Within rev-vdW-DF2, Hf2TeI2 (R3m) is found to have a density of 8.98 g/cm³, an energy above competing phases of 59 meV/atom and a states at Fermi level of 0.07 per eV per atom.
Within r2SCAN+rVV10, Ca3MgSnTe5 (P3m1) is found to have a density of 4.85 g/cm³, an energy above competing phases of 30 meV/atom and a cohesive energy of 3.83 eV/atom.